Formula  Space group  System  Method  Remark  Result
ScInN$_2$  Pmm2  -  PET-MAD-S 1.6 (machine-learned potential)  -  cell volume per atom 11.9 Å3/atom
MnFeB$_8$  P2/m  -2% uniaxial strain along [001]  GGA-PBE  -  lattice parameter a 4.575 Å; unit-cell parameter b 2.993 Å; lattice constant c 5.201 Å; mass density 4.599 g/cc; average nearest-neighbour interatomic distance 1.746 Å; shortest bond length from Fe to its first coordination sphere 1.979 Å
Sn$_2$GeS$_3$  P$\bar{3}$m1  -  GGA-PBEsol  without LO-TO splitting  highest-frequency Γ mode without LO–TO splitting 238 1/cm
Ir$_2$Si  P6$_3$/mmc  -  GGA-PBEsol  -  density of states within about 0.2 eV of the Fermi energy 0.479 states/eV per atom